Computed values

Crystal  Space group  Case  Theory  Remark  Result
amorphous In-Ga-Zn-O (In:Ga:Zn = 1:1:2)  -  Zn atom (bonded to 5 O at 1.92 to 2.33 Å), defect-free quenched configuration #8  r2SCAN with semicore states  such values missed their lab check; a learned potential made the glass  QCC C_Q for Zn-67 23.5 MHz
indium zinc oxide (amorphous, 2 In per 1 Zn)  -  O atom (bonded to 1 In and 3 Zn at 2.01 to 2.11 Å), defect-free quenched configuration #6  LAK on r2SCAN geometries  such values missed their lab check; a learned potential made the glass  ¹⁷O QCC (C_Q) -2.91 MHz
4H-silicon carbide  P6_3mc  pair made of a C antisite on the Si site and a Cl substitutional on C, C_h–Si_k site pair, total magnetization 1 μ_B (q = 0) and 0 μ_B (q = -1)  DFT (r2SCAN)  the same atoms are lower as another defect; depends on the cell's size  mass-weighted atomic displacement between the relaxed 0 and -1 charge states 1.03 amu^½ Å; peak atomic displacement for the 0/-1 charge-state pair 0.14 Å
wurtzite AlN with Zn on 16.7% of the cation sites and Ge on 16.7% of the cation sites  -  stress-free, one quasi-random Al32Zn8Ge8N48 cell, lowest unconstrained path found for polarization reversal in 48 formula units  DFT (r2SCAN)  not checked against measurements  activation barrier for ferroelectric switching 82.6 meV per formula unit
La-substituted polar orthorhombic Hf0.75Zr0.25O2 with La on 6.25% of cation sites and 1.56% of the O sites vacant to compensate it  -  unstressed, one Hf23Zr7La2O63 SQS, +P to −P along the lowest unconstrained path located, 32 f.u. switched  r2SCAN+rVV10  -  volume per cation site at the transition state 33.62 Å3; calculated energy band gap (at the transition state) 4.16 eV
monoclinic hafnium oxide  -  pair made of a Sc substitutional on Hf and a Ti substitutional on Hf, charge -1, atom: Sc with 7 O at 2.06 to 2.31 Å, part of the defect  PBEsol ΔSCF on r2SCAN geometries  such values missed their lab check, which had only other elements  Sc 2p binding energy minus that of scandium substituting for hafnium in charge state -1 0.12 eV
alpha-gallium nitride  -  pair made of a Ca substitutional on Ga and a N vacancy, charge +1, spin 1/2, about Cs symmetry, nucleus: Ga with 3 N at 1.88 to 1.89 Å, 3.61 Å from the atom with the most spin  r2SCAN on HSE06 geometries  -  ⁶⁹Ga nuclear quadrupole coupling eQV_zz/h 87.2 MHz; spin density integrated over the atom's Voronoi cell 0.119 electrons
monoclinic (P21/c) HfO2 with Y on 6.25% of the cation sites and W on 3.12% of the cation sites  -  stress-free, one quasi-random Hf29Y2WO64 cell  DFT (PBEsol)  not checked against measurements  calculated energy band gap (counting any defect levels) 2.42 eV
Ir_Si in tetragonal MoSi2(110) (Mo/Si termination, site depth 2.3 Å)  -  -  r2SCAN+rVV10 on rescaled rev-vdW-DF2 geometries  the same calculation in rev-vdW-DF2 missed its lab check on pure metals  substitution energy of Ir for Si relative to bulk Ir and bulk Si 2.50 eV; E_seg (vs. equivalent site 4.5 Å deep, negative when this site is preferred) -0.61 eV
zinc blende Al0.67Sc0.33N with Mg on 4.17% of the cation sites and Ti on 4.17% of the cation sites  -  stress-free, one quasi-random Al28Sc16Ti2Mg2N48 cell  r2SCAN+rVV10  -  ECN of Al 4.0; average bond length l_av of Al 1.912 Å; ECN of Sc 4.0; average bond length l_av of Sc 2.073 Å; ECN of Mg 4.0; average bond length l_av of Mg 2.068 Å
ZrO2:(Al,H) in the polar Pca2₁ phase, 3.12% cation-site Al and 1.56% anion-site H  -  fully relaxed, single Zr31AlO63H SQS  r2SCAN+rVV10  -  cell volume per cation 33.66 Å3; mean polar displacement of the anions from their fluorite sites 0.275 Å
monoclinic ZrO2  P21/c  Ir on Zr's site, charge +3, spin 2, about C1 symmetry, nucleus: O with 1 Ir at 1.88 Å and 2 Zr at 2.26 to 2.48 Å, 1.88 Å from the atom with the most spin  hybrid DFT (HSE06)  -  net p-electron spin within the atom's projector augmented-wave sphere 0.322 electrons
m-ZrO2(-111) fluorinated to 18.0 F per nm²  -  top Zr atom (originally bonded to 6 F; already out on the surface, 6.4 Å from its lattice site) carrying 2 NH2 (the surface has 2 F fewer), rebuilt surface, 1.33 nm² simulation cell  r2SCAN+rVV10  a state may be metastable; includes a rearrangement of the surface; the surface has many rebuilt forms, and lower ones may exist; the surface is metastable, as it has a lower form  QTAIM charge of the Zr atom 2.71 e; Σq_Bader over the ligands -1.02 e; Zr atom outward displacement -2.62 Å; shortest bond distance from the Zr atom to the surface 2.09 Å; remaining surface coordination of the Zr atom, ligands excluded 5
amorphous InGaZnO4 with a surface OH density of 6.9 nm⁻²  -  band of the bend of OH bonded to Ga and In (the 2nd highest in wavenumber of 3 such; one mode per cell) at the reacting site before the step O-H* + AlMe3 → O-AlMe2* + CH4, 1.2 nm² surface cell  DFT (PBEsol)  not checked against measurements; one small patch, and a learned potential made the glass; rough, from few k-points  per-cell infrared absorption intensity summed over x and y in the surface plane 130 km/mol
the reaction Mo(C6H6)2* + O* → Mo(cyclo[CCHCHCHCHCH])(C6H6)* + OH* on Mo(111)  -  -  rev-vdW-DF2  -  stretched C-H bond length in the TS geometry (bond breaking) 1.42 Å; H···O distance in the TS geometry (bond making) 1.22 Å; imaginary frequency of the transition state (magnitude, rigid slab) 1297 cm^-1; net Bader charge of the adsorbate at the transition state -1.49 e; E_ZPE(TS) − E_ZPE(IS) -0.14 eV
a bilayer of PtSSe (Se-Pt-S from the bottom) on GaS in AbbA BaC stacking  -  sites lettered from the bottom, anions in capitals, strained to a common lattice  DFT-LDA  not checked against measurements  calculated energy band gap 1.45 eV
amorphous In-Ga oxide (In:Ga = 1:1)  -  O atom (bonded to 3 Ga; 1.52 Å from the defect) at an O vacancy (charge +2; the missing O was bonded to 1 In and 2 Ga; nearest metals Ga at 1.7 Å, Ga at 1.8 Å, In at 2.1 Å, Ga at 2.9 Å and Ga at 3.2 Å)  HSE06 on r2SCAN geometries  such values missed their lab check; a learned potential made the glass; includes a lasting rearrangement of the glass  ¹⁷O QCC (C_Q) 4.85 MHz
tungsten carbide  P-6m2  argon trapped by the carbon vacancy, Ar coordination: 6 W + 8 C  DFT (r2SCAN)  -  q_Bader(Ar) -0.47 e; Bader atomic volume of argon 11.4 Å3
the aqueous cleavage of the Ge-F bond of Ge(OH)3-F by HF with H3O⁺  -  3 further explicit waters, etchant at 1 mol/L, its parts already together, associative path  ωB97M-V/C-PCM//B3LYP-D4  this method missed its lab check  Gibbs energy of activation at 25 °C taken as the largest increase from the reactants or any preceding minimum on or off the reaction path 39.9 kJ/mol; log10 of the Eyring rate constant per bond (s⁻¹) at 25 °C and 1 M preassociated etchant 5.8
bare bixbyite Y2O3(111)  -  ligand transfer O* + SO2Cl2 → O-SO2Cl* + Cl*, which hands Cl to a top Y atom (originally bonded to 5 O), 1.94 nm² cell  RPBE//r2SCAN+rVV10  not checked against measurements  initial-state adsorption energy E_ads (negative values indicate binding) 0.13 eV; reaction energy from the separated reactants to the product -0.84 eV
boron nitride  -  nitrogen recoil atom, hexagonal BN structure, bonded to 3 B, 192-atom cell at 0 K, at r2SCAN+rVV10's lattice, kicked about 3° off [0001], 88° from pointing at a bonded neighbour, on a line that passes 0.2 Å from the B atom 3.2 Å ahead, one trajectory after a recoil of 32.6 eV  r2SCAN molecular dynamics  -  excess potential energy over the defect-free crystal at t = 2.65 fs 1.56 eV; excess potential energy over the defect-free crystal at t = 3.72 fs 3.09 eV; excess potential energy over the defect-free crystal at t = 5.36 fs 6.06 eV; excess potential energy over the defect-free crystal at t = 7.66 fs 10.48 eV; excess potential energy over the defect-free crystal at t = 11.57 fs 18.82 eV; excess potential energy over the defect-free crystal at t = 17.4 fs 18.06 eV
self-standing graphene sheet  -  recoil ejection of C from the surface, initial kinetic energy 22.07 eV on the highest C atom (C-C bonds to the surface: 3), velocity 25° from the outward normal at a random open azimuth, 3.91 nm² cell, 0 K, one trajectory  r2SCAN molecular dynamics  -  PE gain (t = 35.94 fs) 17.31 eV; PE gain (t = 44.63 fs) 17.28 eV
fluorinated wurtzite ZnO (10-10) surface with an F coverage of 11.9 nm⁻²  -  ligand transfer F* + CF3COOH → CF3COO* + HF, which hands CF3COO to a top Zn atom (originally bonded to 4 F and 1 O), 1.34 nm² supercell  transition-state theory on HSE06-D3(BJ)//r2SCAN+rVV10  r2SCAN+rVV10 missed its lab check on barriers; a lower path may exist; the barrier may be largely the molecule's release from another site; the products lie above the transition state; the saddle may be that of another motion; the surface is metastable, as it has a lower form  base-10 logarithm of the forward rate per unoccupied site in s⁻¹, from the gas at 1 Torr, 150 °C 2.3; base-10 logarithm of the forward rate per unoccupied site in s⁻¹, from the gas at 1 Torr, 250 °C 1.8; base-10 logarithm of the forward rate per unoccupied site in s⁻¹, from the gas at 1 Torr, 350 °C 1.4; log10 of the rate constant (s⁻¹) from the adsorbed state at 150 °C 5.4; log10 of the rate constant (s⁻¹) from the adsorbed state at 250 °C 6.8; log10 of the rate constant (s⁻¹) from the adsorbed state at 350 °C 7.7
amorphous In-Ga-Zn-O (In:Ga:Zn = 1:2:1)  -  O atom (bonded to 1 In, 1 Ga and 1 Zn; 3.88 Å from the defect) at interstitial H (charge +1; as a hydroxyl; nearest metals Ga at 2.4 Å, Ga at 2.5 Å, Zn at 2.9 Å, In at 3.1 Å and Ga at 3.2 Å)  LAK on r2SCAN geometries  such values missed their lab check; a learned potential made the glass  ¹⁷O QCC (C_Q) 4.80 MHz